DFT results

Q: What does HSEsol+SOC give for tetragonal BaRaTe₆ [P4̄] (remark: doubtful: it includes the strain energy of another functional's geometry)?
A: The energy of mixing from RaTe3 and BaTe3 in the P-421m structure is 0.259 meV/atom.